Computed values

Compound, System, Theory, Average bond length for the stretching mode [Å]
α-cristobalite SiO2(101) surface with 4.9 single silanol groups per nm², "band of the O-H stretch of weakly hydrogen-bonded OH bonded to Al and Si (one mode per cell) at the reacting site before the step Al-O-H* + HfCl4 → Al-O-HfCl3* + HCl (earlier: AlMe3 monomer binds at O-H and loses Me as CH4, then H2O replaces the grafted group's Me with OH, releasing CH4 (twice)), 1.6 nm² per periodic cell", DFT (PBEsol), 0.997